DFT results

WC run on MgCdZnHgS4 [I-4] (remark: doubtful: it includes the strain energy of another functional's geometry) finished: mixing enthalpy with respect to I-42m MgCdHg2S4 and I-42m MgCdZn2S4 = -12.04 meV atom⁻¹